Computed values

EuYCuSeS2 (space group Cmcm)
functional: r²SCAN
net moment: 1.17 μB/atom

CsGdCdS3 (space group Cmcm, orthorhombic)
functional: r2SCAN+rVV10
net moment: 0.00 μB/atom